Simulation summary

According to r2SCAN+U, rhombohedral Co3Al3Cr2O12 (space group R3, No. 146) has a maximum local moment m_max of 2.41 Bohr magnetons, a magnetization of 0.00 T and an energetic preference for ferromagnetism over the lowest-lying alternative ordering of -81 meV per magnetic atom. According to PBE linear response, MnPdAs (space group P4/nmm) (transition: Curie) has a Weiss temperature from linear-response exchange parameters of 537 K. According to r2SCAN meta-GGA, cubic Cs2KLaF6 (space group Fm-3m, No. 225) has a calculated energy gap of 6.93 eV. According to r2SCAN meta-GGA, tetragonal LaMn2Ge2 (space group I4/mmm, No. 139) has a calculated density of 6.61 g/cc.